Calculated properties

formula & case & method & remark & E(layer 4) − E(layer 6) [eV] \\
\hline
H-covered GaN(000-1) & neutral Ge atom on Ga's site, H on three top atoms in four, 1.05 nm² cell & rev-vdW-DF2//r2SCAN+rVV10 & r2SCAN+rVV10 missed its lab check; the polar slab has an unscreened field & -0.04 \\